cubic perovskite YAlO3 (Pm-3m) by SCAN -> directional harmonic mean hole mass ⟨1/mh*⟩⁻¹ 0.759 m₀
ScInBi2O6 (R3) by LDA -> directional harmonic mean hole mass ⟨1/mh*⟩⁻¹ 3.621 m₀
GaY₂BN₄ (Pmm2) by LDA -> directional harmonic mean hole mass ⟨1/mh*⟩⁻¹ 0.275 m₀
In₄GaAl₂P₇ (R3m) by PBE -> directional harmonic mean hole mass ⟨1/mh*⟩⁻¹ 0.241 m₀
SnSi₆Ge₇ (R3), +1.6% (0001) biaxial strain by PBEsol (remark: doubtful: the gap is so narrow that the bands may be inverted) -> directional harmonic mean hole mass ⟨1/mh*⟩⁻¹ 0.114 m₀
HfSnTe₂Se₂ (C2), -1.5% uniaxial deformation along [100] by PBE (remark: doubtful) -> directional harmonic mean hole mass ⟨1/mh*⟩⁻¹ 0.696 m₀
W4S7Se (P3m1), +1% biaxial strain in the (0001) plane, other dimensions held by PBE+D3(BJ) -> directional harmonic mean hole mass ⟨1/mh*⟩⁻¹ 0.769 m₀, total energy per atom referenced to zero strain 3.089 meV atom⁻¹, mean biaxial stress (tension positive) 2.879 GPa
WMoS₂Se₂ (Pm), (001) in-plane biaxial strain of -1.5%, no out-of-plane cell relaxation by GFN1-xTB (tight binding) -> directional harmonic mean hole mass ⟨1/mh*⟩⁻¹ 1.068 m₀, total energy per atom referenced to zero strain 5.146 meV atom⁻¹, mean biaxial stress (tension positive) -3.094 GPa
Na2Zn2O3 (P21/c), -2.4% biaxial strain in the (100) plane by mBJ -> directional harmonic mean hole mass ⟨1/mh*⟩⁻¹ 1.281 m₀
InGaAlP₃ (Imm2), (001) in-plane biaxial strain of +3%, no out-of-plane cell relaxation by PBE -> directional harmonic mean hole mass ⟨1/mh*⟩⁻¹ 0.189 m₀, total energy per atom referenced to zero strain 19.39 meV atom⁻¹, mean biaxial stress (tension positive) 4.250 GPa
Zn3InGaO6 (R3m), +2% uniaxial strain along [0001] by PBE (remark: doubtful: the differences between the cells may be largely numerical noise or rounding) -> directional harmonic mean hole mass ⟨1/mh*⟩⁻¹ 0.873 m₀
PTaF₈ (Cmmm) by r2SCAN -> directional harmonic mean hole mass ⟨1/mh*⟩⁻¹ 1.800 m₀
La₂YAlO₆ (Pm) by PBE (remark: doubtful) -> directional harmonic mean hole mass ⟨1/mh*⟩⁻¹ 2.513 m₀
InGaAlAs3 (Cm), -0.5% uniaxial strain along [001] by PBEsol+D3 -> directional harmonic mean hole mass ⟨1/mh*⟩⁻¹ 0.114 m₀
B₃PAsSb (P3m1) by AM05 -> directional harmonic mean hole mass ⟨1/mh*⟩⁻¹ 0.262 m₀
KSbO₃ (potassium metaantimonate) (R3̄) by PBE (remark: doubtful) -> directional harmonic mean hole mass ⟨1/mh*⟩⁻¹ 4.131 m₀